| formula | symmetry | method | remark | ratio of bulk modulus to shear modulus | compressional wave velocity [km s⁻¹] | transverse acoustic velocity [km s⁻¹] | mean sound velocity v_m [km s⁻¹] | Θ_D [K] | κ_min [W m⁻¹ K⁻¹] |
|---|---|---|---|---|---|---|---|---|---|
| Ca3Cu2Zn2Si4 | Immm | DFT (r2SCAN) | metallic, and in good metals electrons carry most of the heat | 1.57 | 5.89 | 3.46 | 3.83 | 430 | 1.0 |
| tetragonal TiNb₂Sb | P4₂/mmc | DFT (r2SCAN) | metallic, and in good metals electrons carry most of the heat | 3.76 | 5.19 | 2.30 | 2.59 | 294 | 0.79 |
| monoclinic Sc₂HfTe₄ | C2/m | r²SCAN+rVV10 | metallic, and in good metals electrons carry most of the heat | 1.66 | 3.93 | 2.27 | 2.52 | 248 | 0.51 |
| monoclinic LaMgB₅O₁₀ | P2₁/c | DFT (r2SCAN) | - | 1.94 | 8.13 | 4.49 | 5.01 | 708 | 2.1 |
| tetragonal NdOBr | P4/nmm | DFT (r2SCAN) | - | 1.30 | 3.19 | 1.96 | 2.17 | 230 | 0.50 |
| orthorhombic Ca₂NiRuSn₄ | Amm2 | DFT (r2SCAN) | metallic, and in good metals electrons carry most of the heat | 1.76 | 4.32 | 2.46 | 2.73 | 291 | 0.66 |
| tetragonal CuZn₂AlS₄ | I-42m | DFT (r2SCAN) | - | 2.25 | 5.88 | 3.10 | 3.47 | 387 | 0.95 |
| tetragonal FeCoPt₂ | P4/mmm | DFT (r2SCAN) | metallic, and in good metals electrons carry most of the heat | 2.32 | 4.78 | 2.50 | 2.79 | 348 | 0.95 |
| orthorhombic VMn₂NiP₂ | Pmc2₁ | DFT (r2SCAN) | metallic, and in good metals electrons carry most of the heat | 1.31 | 6.10 | 3.75 | 4.14 | 535 | 1.4 |
| tetragonal Y₂MnInC | P4/mmm | DFT (r2SCAN) | metallic, and in good metals electrons carry most of the heat | 1.42 | 5.36 | 3.23 | 3.57 | 391 | 0.89 |
| triclinic C₆H₃N₂SBr | P-1 | r²SCAN+rVV10 | - | 2.06 | 3.03 | 1.65 | 1.84 | 235 | 0.65 |
| Y12Fe6Al | Im-3 | DFT (r2SCAN) | metallic, and in good metals electrons carry most of the heat | 1.90 | 4.28 | 2.38 | 2.65 | 270 | 0.59 |
| monoclinic La₂Ir₂Ge₂C | C2/m | DFT (r2SCAN) | metallic, and in good metals electrons carry most of the heat | 1.93 | 4.23 | 2.34 | 2.61 | 287 | 0.68 |
| tetragonal TaNb₂As | I-4 | DFT (r2SCAN) | metallic, and in good metals electrons carry most of the heat | 2.63 | 5.37 | 2.70 | 3.02 | 348 | 0.90 |
| tetragonal Sc₂Co | I4/mcm | DFT (r2SCAN) | metallic, and in good metals electrons carry most of the heat | 6.14 | 4.54 | 1.66 | 1.89 | 212 | 0.62 |
| rhombohedral PtP₂S₆ | R3 | r²SCAN+rVV10 | - | 1.69 | 3.78 | 2.18 | 2.42 | 262 | 0.60 |